Sr3Co2RhIr3Ge6 in F222 | DFT (r2SCAN) | average nearest-neighbor distance around Co (CN = 4) 2.391 angstrom
hafnium zirconium cobalt silicide HfZrCoSi2 in C2/m | DFT (r2SCAN) | average nearest-neighbor distance around Co (CN = 4) 2.298 angstrom